At the r²SCAN level, Cs<sub>2</sub>F<sub>4</sub>IrO<sub>2</sub> (C2/m) shows a calculated band gap of 0.37 eV.
According to HSE06, BaO<sub>14</sub>P<sub>4</sub>V<sub>2</sub> (P-1) has a sizes of the largest moments within atomic spheres (V) of 1.54 μB.
According to r2SCAN+rVV10, C<sub>18</sub>H<sub>16</sub>N<sub>2</sub>O<sub>4</sub> (P-1) has a calculated band gap of 2.71 eV.
At the r²SCAN level, KMgCl3 (P4/mbm) shows an electron mass (in the ab plane) of 0.44 m_e and an electron mass (along c) of 0.40 m_e.
At the r²SCAN level, Ag<sub>2</sub>In<sub>2</sub>LaMg (P-3m1) shows a shear modulus of 24.0 GPa, a Young's modulus of 64.0 GPa, a Poisson ratio of 0.33, a density of 7.06 g/cm³, a hydrostatic bulk modulus of 61.6 GPa and a universal anisotropy index of 0.75.
According to r²SCAN, Mn<sub>2</sub>PaS<sub>6</sub>Tl<sub>3</sub> (C2/m) has a mean Bader basin volume (Tl) of 28.4 Å³, a mean Bader basin volume (Mn) of 11.9 Å³, a mean Bader basin volume (Pa) of 18.5 Å³ and a mean Bader basin volume (S) of 26.4 Å³.
At the r²SCAN level, LaRh<sub>3</sub>Y<sub>2</sub> (P-3m1) shows a plasma frequency of 3.73 eV, a rms Fermi velocity of 4.32 ×10⁵ m/s, a resistivity times mean free path of 17.6 ×10⁻¹⁶ Ω m², a lowest plasma frequency of 3.72 eV, a highest plasma frequency of 3.76 eV and a resistivity times mean free path along best axis of 17.3 ×10⁻¹⁶ Ω m².
According to r²SCAN, Ni<sub>6</sub>TiZn<sub>5</sub> (P2/m) has a field gradient Vzz (Ti) of -0.67 ×10²¹ V/m², a field gradient's asymmetry (Ti) of 0.97, a quadrupole coupling size (Ti) of 3.99 MHz and a highest NQR line (Ti) of 0.770 MHz.
At the r2SCAN + spin-orbit coupling level, CrGaIrMn (F-43m) shows an orbital moments (spins along a, Cr) of 0.015 μB, an orbital moments (spins along a, Mn) of 0.032 μB and an orbital moments (spins along a, Ir) of -0.006 μB.
According to r²SCAN, IrNb<sub>2</sub>Ru<sub>5</sub> (Pbam) has a states at the Fermi level of 0.99 per eV per atom.
At the r²SCAN level, PaF4 (P-421c) shows a field gradient Vzz (F) of 6.26 ×10²¹ V/m² and a field gradient's asymmetry (F) of 0.01.
According to r2SCAN+rVV10, C<sub>14</sub>H<sub>15</sub>NO<sub>2</sub> (Aea2) has a nearest neighbours (H–N) of 1.01 Å, a nearest neighbours (C–H) of 1.08 Å, a nearest neighbours (C–O) of 1.36 Å and a nearest neighbours (C–N) of 1.39 Å.
According to r2SCAN+rVV10 shifted to the HSE06 gap, C<sub>6</sub>H<sub>16</sub>Br<sub>4</sub>CuN<sub>2</sub> (P-1) has a refractive index at long wavelengths of 1.74, an electronic permittivity of 3.03, a refractive index at 589 nm of 1.88, a birefringence at long wavelengths of 0.093, a birefringence at 589 nm of 0.226 and an onset of direct absorption at 1 per μm of 2.17 eV.
According to r²SCAN, the Mössbauer hyperfine parameters of 151Eu in EuF<sub>6</sub>V (R-3) has an isomer shift against EuF3 (Eu) of -4.2 mm/s.
According to r2SCAN+rVV10, benzene chromium tricarbonyl (C<sub>9</sub>H<sub>6</sub>CrO<sub>3</sub>) (P2<sub>1</sub>/m) has an electron mass (at 19° from a) of 2.1 m_e, an electron mass (along b) of 2.6 m_e and an electron mass (at 19° from the normal to the ab plane) of 8.1 m_e.
According to r²SCAN, O<sub>6</sub>OsRb<sub>5</sub> (C2/m) has an energy above hull of 0.0 meV/atom, a cohesive energy of 3.89 eV/atom, a density of 5.22 g/cm³ and a formation energy with spin-orbit coupling of -1.481 eV/atom.
According to r2SCAN+rVV10, IrLa<sub>6</sub>P<sub>2</sub>Se<sub>3</sub> (C2/m) has an interband ε2 (3 eV) of 9.7 and an interband ε2 (5 eV) of 8.7.
At the r²SCAN level, Ca<sub>2</sub>CuNiSn<sub>4</sub> (Amm2) shows a field gradient Vzz (Ni) of -2.10 ×10²¹ V/m², a field gradient's asymmetry (Ni) of 0.45, a quadrupole coupling size (Ni) of 8.22 MHz, a highest NQR line (Ni) of 4.25 MHz, a field gradient Vzz (Cu) of -1.13 ×10²¹ V/m² and a field gradient's asymmetry (Cu) of 0.04.
At the r²SCAN level, Al<sub>3</sub>IrZr<sub>2</sub> (P6<sub>3</sub>/mmc) shows a quadrupole coupling size (Al) of 5.28 MHz and a highest NQR line (Al) of 1.57 MHz.
At the r²SCAN level, Rh<sub>2</sub>RuTa (P4/mmm) shows a permittivity at 633 nm (ε1) of 15 and a permittivity at 633 nm (ε2) of 33.
According to r²SCAN, Ba<sub>3</sub>Ge<sub>4</sub>Si<sub>2</sub> (C2/m) has a calculated band gap of 0.00 eV.
At the r2SCAN + spin-orbit coupling level, CuFeRh4Se8 (F-43m) shows a magnetic anisotropy constant of -0.060 MJ/m³ and a magnetic anisotropy energy of -0.10 meV per magnetic atom.
At the r2SCAN+rVV10 level, Ag<sub>2</sub>BeCl<sub>4</sub> (I-42m) shows a highest NQR line (Cl) of 7.15 MHz.
At the r²SCAN level, V2SiTe4 (P21/c) shows a Curie temperature of 295 K, a mean field temperature of 927 K, a Curie Weiss temperature of -974 K and a magnon bandwidth of 373 meV.
According to r2SCAN+rVV10 shifted to the HSE06 gap, F<sub>5</sub>H<sub>8</sub>N<sub>2</sub>NbO (C2/c) has an onset of direct absorption at 1 per μm of 6.39 eV, a calculated onset above band gap of 0.02 eV, an onset of direct absorption at 10 per μm of 7.42 eV, a direct absorption at 589 nm of 0.00 per μm and an efficiency of an ideal solar cell 0.5 μm thick by direct absorption of 0.0 %.
At the r²SCAN level, CaNi<sub>2</sub>Sn (R-3m) shows a states at Fermi level with spin-orbit coupling of 0.56 per eV per atom.
According to r²SCAN, Al<sub>7</sub>Ta<sub>6</sub> (R-3m) has a shear modulus of 103 GPa, a Young's modulus of 257 GPa, a Poisson ratio of 0.25, a density of 10.1 g/cm³, a hydrostatic bulk modulus of 171 GPa and a universal anisotropy index of 0.09.
At the r²SCAN level, IrSSn (P2<sub>1</sub>/c) shows a shear modulus of 72.0 GPa, a Young's modulus of 182 GPa, a Poisson ratio of 0.26, a density of 9.98 g/cm³, a hydrostatic bulk modulus of 126 GPa and a universal anisotropy index of 0.45.
At the r2SCAN+rVV10 level, Cs<sub>2</sub>HgRb<sub>2</sub>Sb<sub>2</sub> (R-3m) shows a volume of 51.0 Å³ per atom.
At the r2SCAN + spin-orbit coupling level, S<sub>5</sub>Sb<sub>2</sub>Sr<sub>2</sub> (P2<sub>1</sub>/c) shows a r2SCAN gap with the coupling of 2.18 eV.
At the r²SCAN level, AsNa<sub>4</sub>S<sub>8</sub>Sc<sub>3</sub> (R-3m) shows a formation energy of -1.66 eV per atom.
At the r²SCAN level, Co<sub>2</sub>GaTb<sub>6</sub> (Immm) shows a states at the Fermi level of 0.58 per eV per atom.